Computed values

| compound | symmetry | functional | formation enthalpy [eV per atom] |
|---|---|---|---|
| trigonal CoNb2Ru7 | P3m1 | PET-OMat-S (machine-learned potential) | 0.08 |